DFT results

crystal; space group; system; method; result
F3LiNi; R-3; -; PBE+U; magnetic moment per atom 0.00 μ_B/atom
CoO8Ta2Zn2; C2/c; -; PBE+U; magnetic moment per atom 0.23 μ_B/atom
AlGaIn2P4; P-4m2; at the lattice parameters of In2GaAlAs4; PET-OMat-S+D3(BJ) (machine-learned potential); "Hill shear modulus 36.12 GPa; modulus of elasticity (Hill average) 83.80 GPa; second-order elastic constant C11 94.56 GPa; second-order elastic constant C12 5.25 GPa; second-order elastic constant C13 23.40 GPa; second-order elastic constant C33 76.30 GPa"
Al5As2PSb2; Cm; -; DFT-PBE; m_e* 0.37 m_e